{"formula": "AgRh3Ni4Pt", "sg": "Cm, monoclinic", "xc": "r²SCAN", "volume [Å^3/atom]": 13.2}
{"formula": "CaLa2YIn8", "sg": "R3m, rhombohedral", "xc": "r²SCAN", "volume [Å^3/atom]": 26.7}
{"formula": "Ta2WMo6", "sg": "C2/m, monoclinic", "xc": "EAM (force field)", "volume [Å^3/atom]": 16.1}
{"formula": "Be2Zr", "sg": "Cmmm, orthorhombic", "xc": "PBEsol", "volume [Å^3/atom]": 13.3}
{"formula": "In2ZrBr6", "sg": "R-3, rhombohedral", "xc": "r2SCAN+rVV10", "volume [Å^3/atom]": 31.9}
{"formula": "Mo2WAl", "sg": "P4/mmm", "xc": "OFR2", "volume [Å^3/atom]": 15.3}
{"formula": "HfTiNi2Si2", "sg": "Cm, monoclinic", "xc": "PBEsol", "volume [Å^3/atom]": 14.8}
{"formula": "YLu3Sc4In2N10", "sg": "C2, monoclinic", "xc": "PBEsol", "volume [Å^3/atom]": 12.4}